Computed values

Sn-doped SrTiO3 perovskite (3 Sn replacing Ti per 8 f.u.), single quasirandom supercell with P1 symmetry at zero stress
functional: PBEsol
remark: not checked against measurements
lowest Γ-point optical phonon frequency (40-atom cell, no LO-TO splitting): 37 cm⁻¹
maximum zone-center optical frequency ω_max for the 40-atom cell excluding LO-TO splitting: 788 cm⁻¹

IrAl [Pm-3m], F migration by the interstitial mechanism
functional: PBEsol on rescaled r2SCAN geometries
remark: not checked against measurements; the real crystal is probably full of vacancies, unlike this ideal one
migration barrier for 3D diffusion without ZPE correction: 0.35 eV
activation energy for three-dimensional migration including r2SCAN zero-point energy: 0.34 eV

free-standing (-111) slab of monoclinic (P21/c) ZrO2 with 3 cation layers, with 4 adsorbed H2O per face in a 44 Å² surface unit cell
functional: r2SCAN+rVV10
remark: not checked against measurements; some molecules are loosely bound and turn easily; sensitive to the arrangement of H
average bond length d_avg of O coordinated to 3 metal atoms at the surface with lower E_vac: 2.14 angstrom
mean Bader partial charge of O with cation coordination number 3 at the lower-vacuum-level termination: -1.32 e
average bond length d_avg of O coordinated to 4 metal atoms at the surface with lower E_vac: 2.20 angstrom
mean Bader partial charge of O with cation coordination number 4 at the lower-vacuum-level termination: -1.36 e
average bond length of OH bonded to 1 cation on the surface with the lower vacuum level: 2.17 angstrom
average partial charge (Bader) on OH attached to 1 cation on the face where the vacuum level is lower: -0.70 e

gas-phase dissociative electron attachment e⁻ + HCOOMe → O2CH + CH3⁻, parent molecule: methyl formate
functional: PBE0-D3(BJ)//ωB97X-D3(BJ)
remark: not checked against measurements
0 K thermochemical threshold energy: 3.74 eV

the gas-phase dissociative electron attachment e⁻ + SnMe2(OMe) → SnMe2 + OCH3⁻
functional: CCSD(T)//ωB97X-D3(BJ)
remark: not checked against measurements
0 K thermochemical threshold energy: 0.75 eV

SiH2(NMe2)2 adsorbed on Si(100)-(2×1), with one H on each dimer atom, coverage 0.85 per nm², intact
functional: HSE06-D3//r2SCAN+rVV10
remark: not checked against measurements
adsorption energy (negative if bound): -0.64 eV

platinum silicide (PtSi) [Pnma, No. 62], Cl_i
functional: RPBE
remark: not checked against measurements; the crystal distorts easily, so it may depend on the cell; a host atom left its site as it relaxed
formation energy relative to the most stable Cl site in the extreme Pt-rich limit, where a native defect has zero formation energy: 2.76 eV
formation energy relative to the most stable Cl site in the extreme Si-rich limit, where a native defect has zero formation energy: 2.41 eV
ΔEf relative to the most stable Cl site (midpoint chemical potentials): 2.47 eV

the gas-phase dissociative ionization e⁻ + Si(allyl)H3 → SiH3⁺ + allyl + 2 e⁻
functional: r2SCAN-D4//ωB97X-D3(BJ)
remark: not checked against measurements
0 K thermochemical threshold energy: 11.01 eV